First-principles data

- Ga8Zn3 [Pm-3m, cubic]: r2SCAN magnitude of the Ga quadrupole coupling constant 9.53 MHz, highest ν_NQR(Ga) 4.77 MHz